DFT results

With PBEsol+D3(BJ), we obtain for Bi2Cu2O2SSe (P4mm) (-2.4% strain applied along the [001] axis) a strain energy E_s of 2.071 meV atom⁻¹ and a tension-positive uniaxial stress of -1.714 GPa.
With BEEF-vdW, we obtain for SeS2 (C2) (+1% strain applied along the [010] axis) (remark: doubtful: it relaxed to a cell whose proportions differ from the given one's by over 8%) a strain energy E_s of 0.007 meV atom⁻¹ and a tension-positive uniaxial stress of 0.040 GPa.
With vdW-DF2, we obtain for TaP (I41md) (-0.8% equibiaxial strain in (001)) a strain energy E_s of 2.456 meV atom⁻¹ and a mean biaxial stress (tension positive) of -2.904 GPa.
Calculations on Bi4O7 (P-1) (under biaxial strain of +3% in the (100) plane, other dimensions fixed) with PBEsol yield a strain energy E_s of 16.85 meV atom⁻¹ and a mean biaxial stress (tension positive) of 5.211 GPa.
With PET-OMat-S (machine-learned potential), we obtain for Ca2Rh3Ni (R-3m) (+2% uniaxial strain along [1-100], other dimensions held) a strain energy E_s of 4.066 meV atom⁻¹ and a tension-positive uniaxial stress of 3.691 GPa.
With AM05, we obtain for WZ InP (shear strain of +4.5% between the [11-20] and [0001] directions) a strain energy E_s of 4.398 meV atom⁻¹ and a shear stress of 1.224 GPa.
With PBEsol, we obtain for HfSiO4 (I41/amd) (+2% equibiaxial strain in (001)) a strain energy E_s of 10.14 meV atom⁻¹ and a mean biaxial stress (tension positive) of 7.222 GPa.
With GFN1-xTB (tight binding), we obtain for 3R-WS2 (R3m) (-2.4% uniaxial strain along [1-100], other dimensions held) (remark: doubtful: it relaxed to a cell whose proportions differ from the given one's by over 8%) a strain energy E_s of 6.705 meV atom⁻¹ and a tension-positive uniaxial stress of -5.460 GPa.
With r2SCAN, we obtain for AuAg2Na3F6 (C2/m) (under biaxial strain of +1.6% in the (001) plane, other dimensions fixed) a strain energy E_s of 1.685 meV atom⁻¹ and a mean biaxial stress (tension positive) of 1.079 GPa.
With GFN1-xTB (tight binding), we obtain for Cu (shear strain of +1.8% between the [001] and [110] directions) a strain energy E_s of 0.459 meV atom⁻¹ and a shear stress of 0.559 GPa.
Calculations on SrLaO4 (Cm) (+1.5% biaxial strain in the (100) plane) with PBEsol yield a strain energy E_s of 1.852 meV atom⁻¹ and a mean biaxial stress (tension positive) of 1.195 GPa.
With GFN1-xTB (tight binding), we obtain for Ga2Al3P4As (Imm2) (+2.4% biaxial strain in the (010) plane, other dimensions held) a strain energy E_s of 11.79 meV atom⁻¹ and a mean biaxial stress (tension positive) of 3.448 GPa.
With PET-OMat-S (machine-learned potential), we obtain for ordered CdSe0.2Te0.8 (R3m) (-3% equibiaxial strain in (0001)) a strain energy E_s of 13.45 meV atom⁻¹ and a mean biaxial stress (tension positive) of -2.106 GPa.
With GFN1-xTB (tight binding), we obtain for B3NP2 (Imm2) (+2.4% uniaxial strain along [001]) a strain energy E_s of 5.860 meV atom⁻¹ and a tension-positive uniaxial stress of 8.095 GPa.
With r2SCAN, we obtain for SnHgLi2SeTe3 (Cm) (+2.4% strain applied along the [010] axis) a strain energy E_s of 2.236 meV atom⁻¹ and a tension-positive uniaxial stress of 0.951 GPa.
Calculations on α-Bi2SeO5 (Aem2) (-1.6% equibiaxial strain in (100)) with r2SCAN+D3(BJ) yield a strain energy E_s of 2.746 meV atom⁻¹ and a mean biaxial stress (tension positive) of -1.767 GPa.